Calculated properties

formula, symmetry, case, theory, remark, result
"Si(nPr)Cl3 adsorbed on Mo(110), with half a layer of O in threefold hollows (2×1)", -, "coverage 0.89 per nm², intact", r2SCAN+rVV10, "at best metastable, as a reacted form is lower in r2SCAN+rVV10", "total Bader charge summed over the adsorbate atoms, net of nuclear charge 0.01 e; work function change upon adsorption -0.47 eV"
InGaZnO4, P2/m, "Ga on Zn's site next to a vacancy of In, Ga and Zn ordered in rows, charge -1, spin 1/2, on the In site with 6 O at a mean 2.19 Å, about Cs symmetry, nucleus: Ga with 5 O at 1.87 to 2.17 Å, 3.7 Å from the atom with the most spin, mean of 2 alike", HSE06, the isotropic part lacks core polarization, principal value of A(⁶⁹Ga) closest to zero -2.10 MHz; gallium-69 hyperfine parameter along the principal axis of second-strongest coupling -3.17 MHz; ⁶⁹Ga A-tensor eigenvalue of largest magnitude -3.27 MHz
CH2CO(ads) → CH2C(ads) + O(ads) on the Ni(111) surface, -, -, rev-vdW-DF2, -, "breaking C-O bond distance at the TS 1.80 Å; imaginary frequency of the transition state (magnitude, rigid slab) 511 1/cm; Bader charge on the adsorbate in the transition state (net) -0.94 e; zero-point energy contribution to the forward activation barrier -0.03 eV"
amorphous oxide with a metal composition of In:Ga:Zn = 1:1:4, -, hydroxyl's O at interstitial H (charge +1), LAK with a full core hole on r2SCAN geometries, such values missed their lab check; a learned potential made the glass; some sites include a lasting rearrangement of the glass, "photon energy at which the O K-edge absorption cross-section rises to 0.25 Mb (mean of 15 sites, 1 eV broadening, calibrated on the experimental ZnO peak) 533.59 eV; oxygen K-edge X-ray absorption threshold, lowest of 15 sites, taken where the cross section reaches 0.25 Mb with 1 eV broadening and calibration against the measured peak of ZnO 532.48 eV; maximum O K-edge absorption onset over 15 sites (cross-section threshold 0.25 Mb, 1 eV broadening, calibrated to the measured ZnO peak) 534.27 eV; standard deviation (1σ) of the O K-edge absorption onset over 15 sites 0.47 eV; onset energy of oxygen K-shell absorption (0.25 Mb crossing, 1 eV spectral broadening, calibrated with the measured ZnO peak, average of the 3 atoms with bonds to 1 Ga and 2 Zn) 534.02 eV; onset energy of oxygen K-shell absorption (0.25 Mb crossing, 1 eV spectral broadening, calibrated with the measured ZnO peak, average of the 4 atoms with bonds to 1 In and 2 Zn) 533.72 eV"
amorphous oxide with a metal composition of In:Ga:Zn = 2:2:1, -, "O atom (bonded to 1 In and 2 Ga at 1.84 to 2.19 Å), defect-free, melt-quenched sample 5", r²SCAN, such values missed their lab check; a learned potential made the glass, NQCC C_Q for ¹⁷O 5.38 MHz; η (EFG) 0.08
bare Ge(100) in the p(2×2) buckled-dimer reconstruction, -, "C atom (bonded to H and 2 C) of intact adsorbed acetylacetone (enol), at a coverage of 0.78/nm²", r2SCAN ΔSCF on r2SCAN+rVV10 geometries, not checked against measurements, C 1s core-electron binding energy shift (ΔCEBE) from the C whose bonded neighbours are H and 2 C in gas-phase H(acac) -1.64 eV; initial-state part of the C 1s shift (relative to C bonded to H and 2 C in gaseous Hacac) 0.37 eV; final-state (screening) part of the C 1s shift (relative to C bonded to H and 2 C in gaseous Hacac) -2.01 eV
aqueous half-reaction [Co(OH)(H2O)5]²⁺ + e⁻ ⇌ [Co(OH)(H2O)5]⁺, -, -, LC-ωPBE-D3(BJ)/SMD//B3LYP-D4 with no outer waters and a literature proton hydration energy, the same calculation in ωB97M-V/SMD missed its lab check; the method's mean absolute error on like measurements is 0.44 V, E°_red (vs. SHE) 1.82 V
HNEt2 adsorbed on bare α-Al2O3(0001), -, "coverage 0.73 per nm², intact", r2SCAN+rVV10, -, "total Bader charge summed over the adsorbate atoms, net of nuclear charge 0.02 e; vacuum energy level shift on adsorption -0.69 eV"
BN, F-43m, "carbon-for-nitrogen substitution, ground-state structure at each charge state q", r²SCAN, not checked against measurements, "V_rel (q = +1, EF = VBM) 2.9 Å3; relaxation volume in charge state +1 with the Fermi level at the conduction band minimum 3.4 Å3; dΔE_f/dε for (001) in-plane biaxial strain (positive in tension), q = +1, εF = 0 at the VBM -110 meV/%; formation energy change per unit tensile strain under [110] uniaxial stress, q = +1, EF at the valence band maximum -55 meV/%"
(001)-oriented monoclinic HfO2 after surface hydroxylation (7.6 × 10¹⁴ OH/cm² in bridging sites), -, "N atom (in C6H18N3Sn; bonded to 2 C and Sn; one of 2 alike) of the adsorbed product of the step O-H* + Sn(NMe2)4 → O-Sn(NMe2)3* + HNMe2, at a coverage of 0.95/nm²", r2SCAN+rVV10, the product may have lower forms, minimum N–C bond length 1.44 Å; longest N-C bond distance 1.45 Å; bond distance R(N–Sn) 2.07 Å; z coordinate relative to the highest non-hydrogen atom of the slab without adsorbate 2.3 Å
gas-phase reaction Ga(NH2)2(NMe2) → Ga(NH2)(NMe2) + NH2, -, -, ωB97M-V//PBE0-D3(BJ), not checked against measurements, reaction enthalpy for bond cleavage at 298 K 374.1 kJ mol⁻¹; reaction Gibbs free energy at 298 K and 1 bar 325 kJ mol⁻¹; reaction Gibbs free energy at 500 K and 1 bar 292 kJ mol⁻¹; reaction Gibbs free energy at 700 K and 1 bar 259 kJ mol⁻¹
gas-phase dissociation GaMe2(CF3) → GaMe(CF3) + CH3, -, -, CCSD(T)//ωB97X-D3(BJ), not checked against measurements, bond dissociation energy at 0 K 3.31 eV
amorphous In-Ga-O with In:Ga = 1:1, -, "11 O atoms (those within 4 Å of the defect) at an O vacancy (charge 0; the missing O was bonded to 2 In and 1 Ga; nearest metals In at 1.6 Å, In at 1.8 Å, Ga at 2.2 Å, Ga at 3.6 Å and Ga at 3.7 Å)", r²SCAN, not checked against measurements; a learned potential made the glass, "mean O 1s binding energy shift in the initial-state approximation, relative to the same atoms without the defect 0.00 eV"
bare Ru(0001) slab, -, "reaction Ru(tmm)(CO)3 → C7H5O3Ru* + H* (by C-H scission; Ru(tmm)(CO)3 = tricarbonyl(trimethylenemethane)ruthenium) at a full inhibitor layer of acetic acid (bound by AcOH → C2H3O2* + ½ H2; 7.6 per nm²), less one molecule per cell,, in-plane cell area 1.57 nm², pressure of the gas 10 Pa", transition-state theory on rev-vdW-DF2//r2SCAN+rVV10, not checked against measurements; with estimated vibrations, "Arrhenius activation energy referenced to the adsorbed state at 250 °C 2.00 eV; log10 of the first-order rate constant for reaction of the adsorbed species, in s⁻¹, at 250 °C -6.8; log10 of the back-reaction rate constant in s⁻¹ at 250 °C 8.9; log10 of the fraction of impinging molecules that react at 250 °C -22.4"
dissociative electron attachment to gas-phase HNiPr2 yielding H⁻ and (CH3)2CHNHCH(CH2)CH3, -, parent molecule: diisopropylamine, ωB97M-V//ωB97X-D3(BJ), not checked against measurements, thermodynamic energy threshold E_thr at 0 K 3.55 eV
HfAl3, I4/mmm, "anti-site disordering, D022 phase, LRO parameter η = 0.75, with 1 fully ordered and 0 fully disordered, no thermal vibrations, isotropic average", LDA + Kubo-Greenwood on PBEsol geometries, "not checked against measurements; spin-orbit coupling, which is left out, would probably raise it", ρ0 134 uOhm cm